Computed values

Q: What does r2SCAN give for Cu7Ge2 (space group P-62m)?
A: The crystallographic density Dx is 8.70 g/cm^3, the E_compound − E_competing phases is 87 meV atom⁻¹, the atomization energy per atom is 3.80 eV atom⁻¹ and the density of states at the Fermi level is 0.25 per eV per atom.

Q: What does r2SCAN+rVV10 give for NH4In4IBr4 (space group Cm)?
A: The crystallographic density Dx is 4.56 g/cm^3, the E_compound − E_competing phases is 35 meV atom⁻¹ and the atomization energy per atom is 2.91 eV atom⁻¹.